DFT results

CuPt-ordered GaP₀.₅As₀.₅ / AM05 / lowest Γ-point phonon frequency excluding acoustic modes (imaginary reported as negative): 71.40 1/cm
Ta2VN3 (space group P-6) / MACE-MPA-0 (machine-learned potential) / lowest Γ-point phonon frequency excluding acoustic modes (imaginary reported as negative): 67.59 1/cm
intermetallic Ti₂MnFe (space group P4/mmm, no. 123), (001) biaxial strain, ε = +1.5% / CHGNet 0.3.0 (machine-learned potential) / lowest Γ-point phonon frequency excluding acoustic modes (imaginary reported as negative): 123.2 1/cm
LaYSc₂O₆ (lanthanum yttrium scandium oxide) (space group P4/mmm, no. 123) / SevenNet-0 (machine-learned potential) / lowest Γ-point phonon frequency excluding acoustic modes (imaginary reported as negative): -296.6 1/cm